r2SCAN predicts that α-Li₃N has a bulk modulus of 56 GPa.

r2SCAN gives HfTa₃N₆ (hafnium tantalum nitride) (P2₁/m) a bulk modulus of 300 GPa.

r2SCAN gives intermetallic MnGa₂ (P4/mmm) a bulk modulus of 84 GPa.

r²SCAN+rVV10 gives BiIn₂Se₄I (Pnma) a bulk modulus of 23 GPa.

r²SCAN+rVV10 gives minrecordite CaZn(CO₃)₂ a bulk modulus of 110 GPa.

r²SCAN+rVV10 gives cubic antiperovskite Ca₃SbN a bulk modulus of 64 GPa.

r²SCAN+rVV10 gives wurtzite-derived orthorhombic ZnSnN₂ (Pna2₁) a bulk modulus of 155 GPa.

r2SCAN predicts that Fe12As5 (R32) has a bulk modulus of 122 GPa.

r2SCAN predicts that intermetallic Sc₄CoNi₂ (I4/mmm) has a bulk modulus of 85 GPa.

r2SCAN gives rock-salt GaN (Fm-3m) a bulk modulus of 244 GPa. In experiments on it, the bulk modulus is 208 GPa (NaCl type, bulk material, high-pressure phase, high-pressure X-ray diffraction).

r2SCAN predicts that Hf3Se4 (P63/m) has a bulk modulus of 68 GPa.

r2SCAN predicts that intermetallic HoCuAl (P6̄2m) has a bulk modulus of 92 GPa.

r2SCAN gives Sr₆Nb₇O₂₁ (strontium niobium oxide) (R3̄) a bulk modulus of 194 GPa.

r²SCAN+rVV10 gives Sr₂Ca₂Sb₂O (I4/mmm) a bulk modulus of 51 GPa.

r2SCAN gives MnFeAs (manganese iron arsenide) (P6̄2m) a bulk modulus of 85 GPa.

r2SCAN predicts that MnFeSi2 (P21) has a bulk modulus of 192 GPa.